Calculated properties

PBEsol predicts that KRuO3 (space group P21/c) (remark: doubtful: the cell isn't fully relaxed) has a net spin moment of 0.05 Bohr magnetons per atom.

PBEsol predicts that Ni3AlAg2Cu9 (space group Cm) has a net spin moment of 0.01 Bohr magnetons per atom.

r2SCAN predicts that NiPt2I9 (space group P321) has a net spin moment of 0.09 Bohr magnetons per atom.

Experiment gives PuPt (Cmcm) a saturation moment per atom of 0.1 μB (CrB type, approximate, magnetization). r2SCAN gives PuPt (space group Cmcm) a net spin moment of 2.64 Bohr magnetons per atom.